Computed values

| Crystal | Symmetry | Case | Method | Remark | Result |
|---|---|---|---|---|---|
| MgSiO$_{3}$ glass | - | reaction Mg-O + H2 → Mg-H + H-O of one molecule with one Mg-O bond, for one 1.91 Å bond chosen for a low-energy transition state, attacked Mg bonded to 5 O, leaving O bonded to 1 Si and 2 Mg at 88° and 170° to that bond | r2SCAN+rVV10 | a learned potential made the glass; other bonds change too; rough, as the saddle's unstable mode wasn't resolved; the attacked bond doesn't fully break | ZPE correction to the TS energy (relative to the gas-phase molecule and the empty glass) 0.15 eV |
| TaN (tantalum nitride) | P-62m, No. 189 | $\mathrm{In_{i}}$ migration | RPBE on r2SCAN geometries | not checked against measurements | activation energy for migration in the [001] direction 2.65 eV; barrier to long-range 3D migration 3.13 eV |